First-principles data

Formula	Symmetry	System	Method	Remark	Change in the work of rigid separation from the pure host value, per magnesium atom [eV]	σ_max of the rigid traction–separation curve (estimated at the r²SCAN peak position) [GPa]	Relative change in cohesive strength vs. the pure crystal (estimated at the r2SCAN peak-stress separation) [%]
cubic Cu	Fm-3m, no. 225	decohesion at a (100) layer of magnesium atoms substituting for copper, magnesium sheet concentration 3.92/nm², equivalent to 1 in every 4 primitive planar cells, neutral supercell, split at an interlayer distance of 1.79 Å	r2SCAN+rVV10 on r2SCAN geometries	not checked against measurements	-0.51	22.7	-10.0